Calculated properties

Task: estimate the PBEsol (partly with r2SCAN force constants) + T-matrix and Boltzmann transport result for substitutional lead on the indium site (Pb_In) in bixbyite diindium trioxide (space group Ia-3) (C2-symmetric In site, charge +1, no free-carrier scattering) (remark: the same calculation in r2SCAN missed its lab check on dopants that give free carriers; the defect's scattering is probably a little low).
Answer: defect concentration for a 10% reduction in lattice thermal conductivity at 300 K 1.3e+20 per cm³

Q: What does transition-state theory on RPBE with PBEsol's prefactor give for Hf/Rh(111) (single adatom) (remark: the same calculation in r2SCAN+rVV10 missed its lab check on barriers)?
A: The surface-diffusion hop rate per path, lowest-barrier direction, 25 °C is 1.8e+07 s⁻¹, the surface-diffusion hop rate per path, lowest-barrier direction, 100 °C is 1.8e+08 s⁻¹, the surface-diffusion hop rate per path, lowest-barrier direction, 250 °C is 2.5e+09 s⁻¹ and the surface-diffusion hop rate per path, lowest-barrier direction, 400 °C is 1.1e+10 s⁻¹.

Q: What does DFT (r2SCAN) give for substitutional gallium on the nitrogen site (Ga_N) in vanadium(III) nitride (space group P-6m2) (remark: not checked against measurements)?
A: The dissolution energy of Ga with bulk Ga and N2 as reference states is 9.09 eV.

Q: What does ωB97M-V//ωB97X-D3(BJ) give for gaseous Cu(nacnac)(PF3) (name: (N,N'-dimethyl-2,4-pentanediiminato)(trifluorophosphine)copper)?
A: The energy change of the cation on relaxation from the neutral geometry is -0.15 eV.

Task: estimate the HSE06 on r2SCAN geometries result for an O atom (bonded to 3 In and 1 Zn; 3.01 Å from the defect) at an O vacancy (charge +2; the missing O was bonded to 2 In and 2 Zn; nearest metals Zn at 2.2 Å, In at 2.3 Å, In at 2.5 Å, Zn at 2.5 Å and In at 3.4 Å) in In-Ga-Zn oxide (amorphous, 10:1:1 metal atomic ratio) (remark: such values missed their lab check; a learned potential made the glass).
Answer: ¹⁷O C_Q 2.91 MHz

Q: What does HSE06 on r2SCAN geometries give for an Ir atom inserted into amorphous TiO2 (mean over cells' lowest sites) (remark: not checked against measurements; a learned potential made the glass)?
A: The trap level Et − Ev (+3/+1) is 2.89 eV.

Task: estimate the optB86b-vdW on r2SCAN geometries result for Cd on Ni's site in Ni2Si (space group Pnma) (the lowest of the inequivalent sites) (remark: not checked against measurements).
Answer: Cd impurity formation energy, referenced to bulk Cd and bulk Ni 2.57 eV

Task: estimate the HSE06 on r2SCAN geometries result for AlP (F-43m) with Ge on 3.12% of the P sites (7.6×10²⁰ cm⁻³) (periodic array of neutral dopants, at the undoped r2SCAN lattice, site symmetry -43m, no spin-orbit coupling) (remark: not checked against measurements; another form is close in energy, and other methods may prefer it; unreliable, as the coarse k-mesh may polarize the carriers falsely; its carriers are neither clearly free nor bound).
Answer: M_tot per dopant 1 μ_B, Ge magnetic moment 0.20 μ_B and spin magnetic moment on the atoms coordinating Ge 0.07 μ_B